DFT results

crystal  space group  case  theory  remark  substitution energy E$_{sub}$ [eV]
monoclinic SnSi$_{2}$  P2/m  N at the Si position (N$_\text{Si}$) (site 2 of 4), 1 in 16  r²SCAN+D3(BJ)-ATM  -  0.99
tetragonal V$_{2}$TaTiGe$_{2}$  P4mm  Sc at the Ta position (Sc$_\text{Ta}$), 1 in 4  PET-OMat-S (machine-learned potential)  -  -0.63
orthorhombic ZnCd$_{6}$S$_{7}$  F222  Hg at the Cd position (Hg$_\text{Cd}$) (site 1 of 3), 1 in 12  r2SCAN  -  1.20
TaMoRu3Pt3  P-6m2  Ag substituting for Ru, 1 in 9  SCAN+rVV10  doubtful: it includes the strain energy of another functional's geometry  1.34
CrPt4  C2/m  Zn substituting for Pt (site 1 of 2), 1 in 24  PBEsol  -  -0.78
triclinic disilver dimolybdate (Ag$_{2}$Mo$_{2}$O$_{7}$)  P$\bar{1}$  Hg at the Ag position (Hg$_\text{Ag}$) (5-fold site), 1 in 8  r2SCAN  -  0.76
orthorhombic K$_{2}$SiAs$_{2}$  Ibam  Se at the As position (Se$_\text{As}$), 1 in 12  HSE06  -  -0.06
orthorhombic CoN$_{2}$O$_{2}$I  Pnma  S at the N position (S$_\text{N}$) (site 1 of 2), 1 in 16  LDA  doubtful: it includes the strain energy of another functional's geometry  0.35
pyrite-type SiN$_{2}$  -  B at the N position (B$_\text{N}$), 1 in 16  HSE06  doubtful: two programs disagree under PBEsol  4.40
trigonal TaSi$_{4}$C$_{5}$  P3m1  Sb at the Ta position (Sb$_\text{Ta}$), 1 in 4  SCAN  doubtful: it includes the strain energy of another functional's geometry  3.33
rhombohedral GaIn$_{2}$ScN$_{4}$  R3m  Si at the In position (Si$_\text{In}$) (site 2 of 2), 1 in 8  r2SCAN  doubtful  0.40
orthorhombic perovskite strontium tin oxide  Pnma  Na at the Sr position (Na$_\text{Sr}$), 1 in 8  PBEsol+D3  doubtful: it includes the strain energy of another functional's geometry  5.11
cubic aluminium orthovanadate (AlVO$_{4}$)  F$\bar{4}$3m  Ge at the Al position (Ge$_\text{Al}$), 1 in 8  BEEF-vdW  doubtful: it includes the strain energy of another functional's geometry  5.22
HgZn2S3  R3  As substituting for S (site 2 of 4), 1 in 24  HSE06  -  2.67
orthorhombic HgCd$_{3}$Se$_{2}$Te$_{2}$  Amm2  P at the Te position (P$_\text{Te}$), 1 in 8  HSE06  doubtful: it includes the strain energy of another functional's geometry  1.99
beta-Y2Si2O7  C2/m  Nb substituting for Si, 1 in 6  TM  doubtful: it includes the strain energy of another functional's geometry  2.73
orthorhombic Al$_{4}$Ga$_{3}$P$_{7}$  Imm2  Sn at the Al position (Sn$_\text{Al}$) (site 1 of 2), 1 in 8  HSE06  doubtful: it includes the strain energy of another functional's geometry  2.55
fluorite-type Sn2Pt  -  Re on the Sn site, sublattice concentration 1/16  HSE06  doubtful  2.92
hexagonal In$_{2}$Pt$_{3}$  P6$_{3}$/mmc  Fe at the In position (Fe$_\text{In}$) (site 3 of 3), 1 in 16  PBEsol  -  1.69
stannite-type HgCu$_{2}$SiTe$_{4}$  -  Sb at the Si position (Sb$_\text{Si}$), 1 in 5  MS0  doubtful: it includes the strain energy of another functional's geometry  0.50
Nb6SnS8  P-3  Se substituting for S (4-fold site), 1 in 24  PBEsol  -  0.54
trigonal GaMg$_{2}$  P31c  In at the Ga position (In$_\text{Ga}$) (site 1 of 2), 1 in 18  AM05  doubtful: it includes the strain energy of another functional's geometry  0.33
orthorhombic SnGa$_{3}$Ni$_{4}$Sr$_{2}$  C222  Cu at the Ni position (Cu$_\text{Ni}$) (site 2 of 3), 1 in 12  r²SCAN+rVV10  -  0.20
Ti5C4O  R-3m  Cl substituting for C (site 1 of 2), 1 in 16  HSE06  -  1.53